zinc blende GaSb, (110) slab, thickness t = 12.8 Å by DFT-LDA -> surface energy γ 0.66 J/m2
CoMnAs2 (space group Pmn2_1, #31), (100) slab, thickness t = 3.4 Å by DFT-LDA (remark: doubtful: it includes the strain energy of another functional's geometry) -> surface energy γ 1.22 J/m2
Ba2OS (space group R-3m, #166), (11-20) slab, thickness t = 8.3 Å by PET-OMat-S+D3(BJ) (machine-learned potential) -> surface energy γ 0.57 J/m2
CsCl-type SiRu, (110) slab, thickness t = 10.3 Å by DFT (PBEsol) -> surface energy γ 1.92 J/m2
TiTaRu2 (space group P4/mmm, #123), (110) slab, thickness t = 6.6 Å by LDA (VWN) (remark: doubtful: it includes the strain energy of another functional's geometry) -> surface energy γ 2.75 J/m2
Fe (space group Fm-3m, #225), (001) slab, thickness t = 5.1 Å by PET-MAD-S 1.6 (machine-learned potential) -> surface energy γ 3.81 J/m2; vs observed: Fe (Im-3m): mean surface energy = 1.95 J/m²
GaAlS3 (space group C2/m, #12), (001) slab, thickness t = 13.8 Å by CHGNet 0.3.0 (machine-learned potential) -> surface energy γ 0.42 J/m2
GeSiO4 (space group C222_1, #20), (110) slab, thickness t = 15.0 Å by MACE-MPA-0 (machine-learned potential) -> surface energy γ 0.91 J/m2
pyrite-type PtBi2 (space group Pa-3, #205), (001) slab, thickness t = 10.3 Å by PET-OMat-S (machine-learned potential) -> surface energy γ 0.35 J/m2
rock-salt MgS (space group Fm-3m), (110) surface, 7.3 Å film by r2SCAN+D3(BJ) (remark: doubtful: it includes the strain energy of another functional's geometry) -> surface energy γ 1.18 J/m2
B20 MnSi (space group P213), (001) surface, 8.9 Å film by DFT (PBE) (remark: doubtful: it includes the strain energy of another functional's geometry) -> surface energy γ 2.07 J/m2
Ag2CuAl2 (space group Immm, #71), (010) slab, thickness t = 5.9 Å by DFT (PBEsol) -> surface energy γ 1.46 J/m2
SrB6 (space group Pm-3m, #221), (110) slab, thickness t = 5.9 Å by SevenNet-0+D3(BJ) (machine-learned potential) -> surface energy γ 2.60 J/m2
zinc blende ZnTe, (110) slab, thickness t = 17.5 Å by bond-order (force field) -> surface energy γ 0.74 J/m2; vs observed: surface energy = 0.56 J/m² ((110) face, fracture energy, fracture experiments)
rutile-type RuO2, (001) slab, thickness t = 6.2 Å by CHGNet 0.3.0 (machine-learned potential) -> surface energy γ 1.12 J/m2
fcc Ag, (001) slab, thickness t = 14.2 Å by PET-OMAD-S (machine-learned potential) -> surface energy γ 1.16 J/m2; vs observed: Ag (Fm-3m): mean surface energy = 1.12 J/m² (polycrystal)
t-HfO2, (100) slab, thickness t = 10.7 Å by PET-OMAD-S (machine-learned potential) -> surface energy γ 1.21 J/m2
Ti2Ag (space group I4/mmm, #139), (110) slab, thickness t = 12.1 Å by DFT (PBE) (remark: doubtful: it includes the strain energy of another functional's geometry) -> surface energy γ 1.84 J/m2
Al5P4As (space group R3m), (11-20) surface, 3.9 Å film by DFT-LDA (remark: doubtful: it includes the strain energy of another functional's geometry) -> surface energy γ 0.86 J/m2
RuRh (space group C2/m), (001) surface, 4.1 Å film by DFT (PBEsol) -> surface energy γ 2.90 J/m2
β-Zr2N2S, (11-20) slab, thickness t = 3.6 Å by DFT (r2SCAN) (remark: doubtful: it includes the strain energy of another functional's geometry) -> surface energy γ 1.44 J/m2
LaSi2TaO8 (space group I-4m2, #119), (100) slab, thickness t = 6.9 Å by DFT (PBEsol) -> surface energy γ 0.54 J/m2
CdZnO2 (space group R3m, #160), (11-20) slab, thickness t = 3.4 Å by DFT (PBE) -> surface energy γ 0.50 J/m2
NbVO4 (space group I4_1md, #109), (110) slab, thickness t = 9.4 Å by DFT (r2SCAN) (remark: doubtful: it includes the strain energy of another functional's geometry) -> surface energy γ 1.14 J/m2
Cu (space group Fm-3m), (111) surface, 4.1 Å film by BLYP (remark: doubtful: it includes the strain energy of another functional's geometry) -> surface energy γ 0.67 J/m2; vs observed: Cu (Fm-3m): mean surface energy = 1.73 J/m² (at high temperature, zero creep)
RuAl (space group P2_13, #198), (001) slab, thickness t = 4.8 Å by PET-OMat-S (machine-learned potential) -> surface energy γ 1.81 J/m2
MgGeO3 (space group C2/m, #12), (001) slab, thickness t = 5.7 Å by DFT (PBE) -> surface energy γ 0.95 J/m2
Nb (space group Im-3m, #229), (001) slab, thickness t = 19.6 Å by MS2 (remark: doubtful: it includes the strain energy of another functional's geometry) -> surface energy γ 2.66 J/m2; vs observed: Nb (Im-3m): mean surface energy = 2.1 J/m² (high temperature, near melting point)
TiB (space group Pnma), (001) surface, 9.0 Å film by PET-OMat-S (machine-learned potential) -> surface energy γ 2.95 J/m2
AuAg3 (space group C2/m, #12), (001) slab, thickness t = 14.7 Å by MACE-MPA-0 (machine-learned potential) -> surface energy γ 0.78 J/m2
CoNi2Si6 (space group Immm), (100) surface, 3.8 Å film by PET-OMat-S (machine-learned potential) -> surface energy γ 1.38 J/m2
ScCuTe2 (space group P3m1, #156), (11-20) slab, thickness t = 6.4 Å by DFT (r2SCAN) -> surface energy γ 0.53 J/m2